Computed values

Formula	System	Method	Remark	non-dissociative adsorption energy (negative if bound) [eV]
OH-covered wurtzite CoO(0001) (5.7 bridging OH/nm²) as a model for the native oxide on Co	MoO2Cl2 adsorbed on a full inhibitor layer of butylphosphonic acid (bound by BuPO3H2 → PC4H10O3* + H*; 2.8 per nm²), cell footprint 1.40 nm²	rev-vdW-DF2//r²SCAN+rVV10	not checked against measurements; includes a rearrangement of the surface; this method nearly closes the oxide's gap	-0.90
clean (100) facet of Cu	tricarbonyl(trimethylenemethane)ruthenium adsorbed on a full inhibitor layer of butanethiol (bound by BuSH → C4H9S* + ½ H2; 5.9 per nm²), less one molecule per cell,, cell footprint 1.01 nm²	rev-vdW-DF2//r²SCAN+rVV10	not checked against measurements; the reference layer relaxed to a lower form	-0.32